Task: estimate the r2SCAN result for orthorhombic BaSrGeSi₃ (space group Pnma).
Answer: net moment 0.00 μB per atom

Task: estimate the an estimate of Ce³⁺'s light (r2SCAN+U ΔSCF and a learned potential's force constants, scaled to measurement) result for Ca2Al2SiO7 (space group P21).
Answer: estimated energy of Ce³⁺'s 5d-4f emission 3.14 eV

Q: What does r2SCAN give for trigonal KZr₂CO₂ (space group P3̄m1)?
A: The energy of formation is -2.21 eV per atom.

Q: What does r2SCAN give for the (110) surface of tetragonal KNaTlGaF₆ (space group P4₂/mmc)?
A: The surface energy is 0.46 J/m².

Task: estimate the r2SCAN result for the (110) surface of orthorhombic CoPtP (space group Pmn2₁) (no spin).
Answer: surface energy 1.65 J/m²

Task: estimate the HSE06, as a correction to r2SCAN+U+rVV10 result for the (010) surface of monoclinic NiW₂O₇ (space group P2/c).
Answer: ionisation energy by HSE06 10.27 eV and electron affinity by HSE06 at the most stable face 6.45 eV

Q: What does r2SCAN+rVV10 give for rhombohedral Rb₇Ga(BF₄)Br₇ (space group R3m)?
A: The net moment is 0.00 μB per atom.

Q: What does a fit to the RPA's screening (on r2SCAN's bands) give for monoclinic HgZn₆O₇ (space group C2)?
A: The inverse range of the screening is 1.36 Å⁻¹.

Task: estimate the r2SCAN result for the (21̄1̄1) surface of trigonal Sc₃V₆C₈ (space group P31m).
Answer: surface energy 2.10 J/m²

Q: What does r2SCAN give for MgV2N3 (space group Cm)?
A: The density is 5.18 g/cm³, the energy above competing phases is 40 meV/atom and the cohesive energy is 5.45 eV/atom.

Q: What does a search for surface states (r2SCAN+rVV10) give for orthorhombic Ag₂GeTe₂S (space group Cmc2₁) (remark: a narrow gap among heavy atoms, without spin-orbit coupling)?
A: The calculated reach of empty surface states into the gap is 0.00 eV, the calculated reach of filled surface states into the gap is 0.00 eV and the calculated part of the gap that surface states fill is 0.00 eV.

Task: estimate the r2SCAN result for Ba2Ag(PO4)2 (space group C2/m).
Answer: free energy of adsorbed OH 1.30 eV, overpotential of oxygen evolution 1.16 V, free energy of the step from OH to O 2.39 eV and distance from 1.6 eV of the free energy of the step from OH to O 0.79 eV